Q: What does DD-r2SCANH with spin-orbit coupling give for Zn2SnS4 in I-42m, tetragonal?
A: The offset of the lowest direct gap above the band gap computed with DD-r²SCANH is 0.00 eV.